{"compound": "N dangling bond backed by two Ga and one Al, with the N replaced by O, near the Si3N4/polar Al0.25Ga0.75N interfaces", "system": "1.0 Å into the Al0.25Ga0.75N from interface 2, the N face, (000-1), of Al0.25Ga0.75N against Si3N4", "method": "DFT-r2SCAN", "remark": "one site in one model; shallow levels aren't counted", "charge state with the lowest formation energy at every Fermi level in the Al0.25Ga0.75N gap [e]": 0.00}